Formula & Space group & Case & Method & Remark & Result \\
\hline
ordered InP$_{0.125}$As$_{0.75}$Sb$_{0.125}$ & Cm & neutral vacant As site (site 2 of 6), 32-atom supercell, referenced to the pure elements & PBEsol & doubtful: it relaxed to a cell whose proportions differ from the given one's by over 8% & formation energy 2.2 eV \\
MgFeIr$_{2}$ & P4/mmm & - & PBEsol & - & lattice constant a 2.742 Å; length of lattice vector c 7.337 Å \\
Rh3Ga4 & R-3m & neutral Rh vacancy (14-fold site), 28-atom cell & r2SCAN & - & electronic density of states near the Fermi level (within about 0.4 eV) 0.422 states/eV per atom \\
Tb$_{2}$CoGa$_{8}$ & P4/mmm & - & PBEsol & not the ground state & electronic density of states near the Fermi level (within about 0.4 eV) 1.235 states/eV per atom; spin polarization ratio near the Fermi energy -74.24 %; maximum atom-resolved spin moment 5.897 Bohr magnetons \\
ordered MgTe$_{0.75}$S$_{0.25}$ & Amm2 & - & HSE06 & - & calculated energy band gap 2.5 eV \\
Ba$_{4}$P$_{2}$S & I4$_{1}$/amd & neutral interstitial F, 28-atom supercell, referenced to the pure elements & PBEsol & - & formation energy -3.9 eV \\
SnSi5C4Ge2 & Pmm2 & neutral Ge-on-Sn antisite, 48-atom cell & rMS-RPBEl & - & electronic density of states near the Fermi level (within about 0.4 eV) 0.115 states/eV per atom \\
Ti$_{3}$In & Pm-3m & Au substitutional on In, 1 in every 8 substituted & TM & - & substitutional energy -0.2 eV \\